{"formula": "orthorhombic GaW₆Ti", "sg": "Amm2", "xc": "DFT (LDA)", "remark": "doubtful: the average over energy may be far from the value at the Fermi level itself, and can even change the other way", "electronic density of states near the Fermi level (within about 0.2 eV) [states/eV per atom]": 0.754}